First-principles data

r2SCAN meta-GGA gives chlorine-site tellurium in a sheet of ScOCl (scandium oxychloride) (1 in 8) (remark: doubtful) an ionization potential (IP) of 6.60 eV.
rMGGAC predicts that a sheet of As2S2Se (P21/c) (2 layers) has an ionization potential (IP) of 6.03 eV.
HSE06 hybrid DFT gives a (11-20) slab of karelianite (vanadium sesquioxide) (9.5 Å film) an ionization potential (IP) of 4.88 eV.
TASK predicts that the (001) surface of YbCoO3 (Pnma) (10.0 Å film) (remark: 4f levels left out) has an ionization potential (IP) of 4.93 eV.
r²SCAN+D3(BJ) predicts that the (100) surface of YSc4AlN6 (C2/m) (9.5 Å film) has an ionization potential (IP) of 3.26 eV.
SG4 gives the CuAuBa2As2 (11-20) surface (No. 187) (11.0 Å film) an ionization potential (IP) of 3.21 eV.
HSE06 hybrid DFT gives the MgLiCsS2 (100) surface (No. 119) (6.2 Å film) an ionization potential (IP) of 4.99 eV.
EV93 predicts that the (010) surface of Sc2InN3 (Pmmn) (9.1 Å film) has an ionization potential (IP) of 3.30 eV.
DFT-LDA gives a 2D form of ZrP2O6F2 (No. 164) (1 layer) an ionization potential (IP) of 8.20 eV.
MVS gives the Ag5SrSe4 (100) surface (No. 71) (8.4 Å film) an ionization potential (IP) of 4.76 eV.
HSE06 hybrid DFT gives the (10-10) surface of ScAgSe2 (P-3m1) (6.7 Å film) an ionization potential (IP) of 6.06 eV.
HISS predicts that the UNa2O3 (010) surface (No. 12) (5.1 Å film) has an ionization potential (IP) of 2.74 eV.